DFT results

- InGa$_{7}$P$_{5}$As$_{3}$ (Cm), neutral V$_{\mathrm{P}}$ defect (site 5 of 5), 32-atom host supercell, chemical potentials taken from the elemental phases: MS-B86bl (remark: doubtful: it includes the strain energy of another functional's geometry) formation enthalpy 3.08 eV